Simulation summary

MnPt₂Zn₈ [Immm], (0 0 1) facet, 10.5 Å film | HISS (remark: not the ground state) | calculated band gap: 0.00 eV
HfTiN₂ [I4₁/amd] | LDA | formation energy: -2.40 eV per atom
Nb₂CSi [P6₃/mmc], hafnium-for-niobium substitution, 1 in 16 | HSE | substitution energy: -0.20 eV
FeGa₃ (iron trigallide) [P4₂/mnm], nitrogen-for-gallium substitution (3-fold site), 1 in 24 | PET-OMat-S (machine-learned potential) | substitution energy: 2.71 eV
Y₃RhSi₃ [P-1], platinum-for-rhodium substitution, 1 in 4 | GGA-PBEsol | substitution energy: -0.28 eV
Li₂SrAsH [Cmcm], (1 0 0) facet, 4.2 Å film | SG4 | ionization energy: 3.36 eV
Sc6SbAs3S2 [P-1], neutral As vacancy (site 1 of 2), 36-atom cell | r²SCAN | density of states within about 0.4 eV of the Fermi level: 0.383 states/eV per atom
CsRb₂Cr₃Se₆ [Cm] | r²SCAN | calculated band gap: 1.30 eV
InAl₂As₃ [Pmn2₁], (1 0 0) facet, 8.2 Å film | GGA-PBEsol | electron affinity: 4.14 eV
GdCuOSe [P4/nmm], (1 0 0) facet, 5.8 Å film | GGA-PBEsol | largest spin moment on one atom: 6.835 μB
Sr₈RhAu₂ [C2/m], silver-for-gold substitution, 1 in 6 | GGA-PBEsol | density of states within about 0.4 eV of the Fermi level: 0.691 states/eV per atom
BaPt₂InSn [P2₁/m], (0 1 0) facet, 4.7 Å film | r²SCAN | mean distance to the nearest neighbour: 2.738 Å | distance between the film's outermost nuclei: 2.907 Å | shortest distance between two atoms: 2.657 Å
PbGaBO4 [Pnma] | HSE (remark: doubtful: it includes the strain energy of another functional's geometry) | formation energy: -1.99 eV per atom
KTaO₃ (potassium metatantalate) [R-3], neutral missing potassium atom, 40-atom cell | N12 | net spin moment of the cell: 0.958 μB | largest spin moment on one atom: 0.079 μB
La₄RuZn₂ [C2/m], cobalt-for-ruthenium substitution, 1 in 4 | GGA-PBEsol | substitution energy: 0.56 eV
Ti₂CoCu₃Al₂ [Pm], zinc-for-aluminum substitution (5-fold site), 1 in 8 | rev-vdW-DF2 | density of states within about 0.4 eV of the Fermi level: 0.706 states/eV per atom